First-principles data

The (Pt_Si + Te_Si) complex in Si (charge +1, spin 1/2, about Cs symmetry, nucleus: Si with 4 Si at 2.35 to 2.37 Å, 5.97 Å from the atom with the most spin, mean of 2 alike) was studied in r2SCAN on HSE06 geometries, where its spin density integrated over the atom's Voronoi cell equals 0.022 electrons.

The (W_Hf + V_O) complex in baddeleyite-type HfO2 (charge 0, spin 1, on the O site with 4 Hf at a mean 2.20 Å, about C1 symmetry, nucleus: Hf with 7 O at 2.04 to 2.25 Å, 3.4 Å from the atom with the most spin) was studied in DD-PBE0 on HSE06 geometries, where its spin density integrated over the atom's Voronoi cell equals 0.007 electrons.